Calculated properties

Task: estimate the r2SCAN + one-dimensional multiphonon theory with HSE06 coupling result for a Mn_Ge center in argutite (germania) (net spin 3 μB at charge 0 and 4 μB at charge -1) (remark: a lower electronic state was found; other routes probably dominate; such values missed their lab check badly, and real capture can be far faster).
Answer: hole-capture cross section of the -1 charge state at 300 K, direct multiphonon process 3.6e-23 cm²

Q: What does HSE06 + one-dimensional multiphonon theory give for a C_La center in A-type lanthana (net spin 1 μB at charge 0 and 0 μB at charge -1, in a metastable form at charge 0) (remark: it has rearranged away from the named sites; one charge is never the lowest (negative U); one vibration describes it poorly; the host also self-traps holes; other routes probably dominate; such values missed their lab check badly, and real capture can be far faster)?
A: The hole-capture cross section of the -1 charge state at 300 K, direct multiphonon process is 1.2e-16 cm², the hole-capture cross section of the -1 charge state at 150 K, direct multiphonon process is 1.1e-16 cm², the hole-capture cross section of the -1 charge state at 450 K, direct multiphonon process is 1.7e-16 cm², the nonradiative hole capture coefficient at 300 K, direct multiphonon emission, for a centre initially in charge state -1 is 9.3e-10 cm³/s and the activation energy of the hole capture cross section near 300 K for charge state -1 is 0.02 eV.